Calculated properties

We ran r2SCAN+rVV10 on the (001) facet of orthorhombic Ca2Ge (space group Pnma, orthorhombic) and found that its ionization energy is 2.7 eV.